Simulation summary

Crystal, Symmetry, System, Functional, Remark, Result
SiFI adsorbed on Si-terminated NbSi2(10-12), -, -, rev-vdW-DF2, "this method missed its lab check; some starts fell apart, so it may be short-lived", "formation energy relative to HF(g), SiH4(g), HI(g) and H2(g) -2.63 eV"
the gas-phase ion-pair formation e⁻ + WO(NMe2) → W(NMe2)⁺ + O⁻ + e⁻, -, -, PBE0-D3(BJ)//ωB97X-D3(BJ), not checked against measurements, thermochemical threshold Eth(0 K) 12.14 eV
amorphous In-Ga-Zn-O (In:Ga:Zn = 3:1:2), -, "O atom (bonded to 1 In, 1 Ga and 1 Zn; 3.95 Å from the defect) at an O vacancy (charge 0; the missing O was bonded to 3 In and 1 Zn; nearest metals Zn at 1.5 Å, In at 2.0 Å, In at 2.4 Å, In at 2.7 Å and In at 3.4 Å)", r²SCAN, not checked against measurements; a learned potential made the glass; includes a lasting rearrangement of the glass; with the core hole its sign may differ, initial-state O 1s core-level shift (CLS) from the mean O binding energy in the defect-free film -0.03 eV; initial-state O 1s core-level binding energy shift relative to the same atom in the defect-free structure 0.20 eV
bare Ru(0001), -, "ordered monolayer of the alkyne C20H38 (R-C≡CH → RCC* + ½ H2, R = octadecyl), 4.54 molecules per nm², 2 per cell", rev-vdW-DF2, -, number of tail bonds in the gauche conformation 0 per cell; mean molecule–substrate bond count 6 per molecule; average distance from the adsorbate's C to the surface Ru atoms it is bonded to 2.14 Å
(0001) face of SiC (4H polytype) in which every outermost silicon atom carries one hydrogen atom, -, "surface Si atom (bonded to 3 C, and to Hf of the adsorbate; 0.2 Å above the adsorbate-free surface's top heavy atom) beside the adsorbed product of the step Si-H* + Hf(NMe2)4 → Si-Hf(NMe2)3* + HNMe2, surface coverage 1.02 nm⁻²", HSE06 ΔSCF on r2SCAN+rVV10 geometries, "its lab check passed, but had no case like this; the product may have lower forms", BE(Si 2p3/2) relative to E_vac of the surface prior to adsorption (single-line experimental calibration) 104.84 eV; Si 2p3/2 core-level shift with respect to the substrate line -0.81 eV
InGaZnO4 in the amorphous state, -, "O atom (of a hydroxyl; neighbours Zn at 2.02 Å (which has 3 O), Zn at 2.14 Å (5 O), In at 2.37 Å (6 O); H at 0.966 Å; 0.97 Å from the defect) at interstitial H (charge -1; as a hydroxyl; nearest metals Zn at 2.5 Å, Ga at 2.7 Å, Zn at 2.7 Å, In at 2.8 Å and Zn at 2.8 Å)", LAK on r2SCAN geometries, "such values missed their lab check; a learned potential made the glass; metals trap two of the electrons, and in HSE06 such forms are almost never as stable as charge +1; includes a lasting rearrangement of the glass", ¹⁷O C_Q -7.19 MHz; quadrupole asymmetry parameter η 0.26
dissociation of adsorbed SiClI3 into SiClI2* and I* on Si-terminated TaSi2(10-12), -, -, optB88-vdW//rev-vdW-DF2, the same calculation in rev-vdW-DF2 missed its lab check, "ETS − EIS, with the adsorbed reactant as initial state 0.09 eV; energy of the activated complex relative to the reactant in the gas phase -0.69 eV"
a-SiO2 with OH coverage of 4.1 nm⁻², -, "N atom (in C2H8N, which has no bond to the surface; bonded to 2 H and 2 C; donating 2 H bonds to O) of reacted HNMe2 (turned into C2H8N (with H from the slab, with no bond to the surface)), surface coverage 0.69 nm⁻²", r2SCAN on r2SCAN+rVV10 geometries, "one small patch, and a learned potential made the glass; the surface is metastable, as it has a lower form; other products may be lower", "ground-state Bader charge of N -1.22 e; net Bader charge of the core-ionized nitrogen atom, core-hole charge included -1.21 e; adsorbate Bader electron gain in the core-hole state (overstates charge transfer) 0.13"
perovskite SrTiO3 with 1 Hf for Ti in 4 formula units, -, "(001) film at 0% biaxial strain, space group P1, pseudocubic axes a ≤ b", LDA, "the same calculation in r2SCAN+rVV10 missed its lab check; for one orientation of the dopants; the cell is polar, so this may be a frozen ferroelectric's response; its symmetry isn't settled; r2SCAN+rVV10 missed a lab check of how strain shifts anatase's soft mode; omits the quantum motion that keeps real SrTiO3 non-polar", a-axis soft-mode frequency 91 cm⁻¹; soft-mode frequency along the b axis 23 cm⁻¹; wavenumber of the soft transverse optical phonon polarised along c 54 cm⁻¹; fraction of the a-axis ionic permittivity due to the soft mode 0.15; b-axis soft-mode contribution normalized to the b-axis ionic dielectric constant 0.23; c-axis soft-mode contribution normalized to the c-axis ionic dielectric constant 0.12
gaseous NiS, -, name: nickel monosulfide, ωB97M-V//ωB97X-D3(BJ), "not checked against measurements; the double hybrid and the other functionals disagree; a ground state's spin is unsure; not a one-electron transition, so may not be a spectrum's first strong band", VDE of the anion 1.91 eV
gaseous InF3(SMe2), -, name: (dimethyl sulfide)trifluoroindium, ωB97X-D3(BJ), -, largest ∠F–In–S 107 degrees
theta-Al2O3, C2/m, "vacancy of Al next to a vacancy of O, in its lowest form at each charge", DD-r2SCAN, the supercell may bias an open shell's anisotropy; not checked against measurements, "lowest principal value of the defect elastic dipole, q = +1, Fermi energy at the valence-band maximum (expansion positive) -5.6 eV; intermediate principal value of the elastic dipole tensor (positive = expansive) for charge state +1, Fermi level at the VBM -0.5 eV; largest principal elastic dipole component, q = +1, Fermi level referenced to and set at the VBM (positive sign for lattice dilation) 2.3 eV"
wurtzite GaN with Zn on 16.7% of the cation sites and Hf on 16.7% of the cation sites, -, "(0001) film at 0% biaxial strain, one quasi-random Ga32Zn8Hf8N48 cell", r2SCAN+rVV10, -, CN_eff(Ga) 3.9; mean interatomic distance from Ga to its bonded neighbors 1.951 Å; CN_eff(Zn) 3.9; mean interatomic distance from Zn to its bonded neighbors 2.034 Å; CN_eff(Hf) 4.0; mean interatomic distance from Hf to its bonded neighbors 2.043 Å
clean Si(111)-2×2 with adatoms, -, "band of the scissor of PH2 bonded to Si (one mode per cell) at the reacting site after the step PH3(g) → PH2* + H* (at an adatom and the nearest rest atom (bare Si and bare Si)), 1.5 nm² cell", r2SCAN+rVV10, "not checked against measurements; this method's intensities are noisy on Si and Ge, and weak ones by twofold or more; the product may have lower forms", infrared intensity per cell for polarization perpendicular to the surface 1.7 km/mol
gaseous FeH, -, name: iron monohydride, ωB97X-D3(BJ), -, E_ZPE 0.108 eV; harmonic frequency 1743 cm⁻¹
gas-phase reaction CH3NC(CH3)NCO → CH3NCCH2 + NHCO, -, -, r2SCAN+rVV10//ωB97M-V, the same calculation in ωB97M-V missed its lab check on main-group barriers, enthalpy of activation at 298 K for a single step 169.8 kJ mol⁻¹
"O-adsorbed W(110) (θ = 7.1 O/nm², initially adsorbate-free surface)", -, "removal of one surface atom as W(g), 0.85 nm² surface cell", r2SCAN+rVV10, not checked against measurements; an upper bound, "energy cost of removal at the easiest site found, with any ligands abstracted from the surface 9.78 eV"
hexagonal Hf4Al3, P6/mmm, after r2SCAN structural relaxation, GGA-PBEsol, -, "(ρ₀λ)_a, constant mean free path 29.0 ×10⁻¹⁶ Ω m²; resistivity–mean free path product for transport along c, constant-λ approximation 12.6 ×10⁻¹⁶ Ω m²; ρ·λ (constant-MFP model, with ρ taken as 3/Tr σ) 20.3 ×10⁻¹⁶ Ω m²"
amorphous In-Ga-Zn oxide (In:Ga:Zn = 10:1:1), -, "O atom (bonded to 3 In; to 4 In without the defect; 2.19 Å from the defect) at an O vacancy (charge 0; the missing O was bonded to 3 In; nearest metals In at 1.3 Å, In at 1.9 Å, In at 2.5 Å, In at 3.6 Å and In at 3.6 Å)", HSE06 on r2SCAN geometries, such values missed their lab check; a learned potential made the glass; includes a lasting rearrangement of the glass, ¹⁷O C_Q 5.80 MHz
an S vacancy near the interface of h-BN on monolayer MoS2, -, "1.5 Å into the monolayer MoS2 from interface 2, at a site bonded to 3 Mo", HSE06+D3(BJ), one site in one model; includes a wider rearrangement of the stack; not converged with the cell's size; this method missed its lab check, "vertical level above valence band of monolayer MoS2 (charge +1 to 0) 0.18 eV; reorganization energy in the final charge state, q = +1 → 0 0.11 eV; offset ΔQ of the potential energy minima in the configuration coordinate diagram, +1/0 2.7 amu^½ Å"
anatase modification of TiO2, -, "(001) epilayer, biaxial strain 0%, SG I41/amd, parent anatase axes, a ≤ b, single domain, T = 0 K, const. strain", LDA, the same calculation in r2SCAN+rVV10 missed its lab check, average static dielectric constant 44.6; out-of-plane ε(0) 27.4; static dielectric constant ε0 in the a direction 53.3; static dielectric tensor component εbb 53.3; static permittivity parallel to the c axis 27.4
rock salt AlN with Ge on 6.25% of the cation sites and compensating vacancies on 2.08% of the cation sites, -, "stress-free, one quasi-random Al44Ge3N48 cell", r2SCAN+rVV10, -, CN_eff(Al) 6.0; mean interatomic distance from Al to its bonded neighbors 2.018 Å; CN_eff(Ge) 5.9; mean interatomic distance from Ge to its bonded neighbors 1.991 Å; CN_eff(N) 5.8; mean interatomic distance from N to its bonded neighbors 2.017 Å
rock salt Ga0.75Sc0.25N with compensating vacancies on 2.08% of the cation sites and compensating vacancies on 2.08% of the N sites, -, "stress-free, one quasi-random Ga35Sc12N47 cell", LDA, -, unit-cell dimension a 4.261 Å
wurtzite CoO(0001) with 5.7 bridging OH per nm² (a model of cobalt's native oxide), -, "bis(ethylcyclopentadienyl)ruthenium adsorbed on a full inhibitor layer of acetic acid (bound by AcOH + OH* → C2H3O2* + H2O; 5.7 per nm²), less one molecule per cell,, 1.40 nm² cell", optB88-vdW//r2SCAN+rVV10, not checked against measurements; this method nearly closes the oxide's gap, "adsorption energy of the intact molecule, negative when bound -1.00 eV"